Formula; Symmetry; Method; Remark; Result
Ti8Al2BiSb; P-1, triclinic; N12; -; formation energy -0.32 eV per atom
In2PbI6; R3, rhombohedral; vdW-DF-C09; -; lowest optical phonon at the zone centre (negative if imaginary) 28.77 cm⁻¹
ordered Ba0.5Sr0.5; Cmmm, orthorhombic; DFT-PBEsol; without LO-TO splitting; highest zone-center phonon 91 cm⁻¹
CuSnS3; R-3; rSCAN; -; calculated band gap 0.00 eV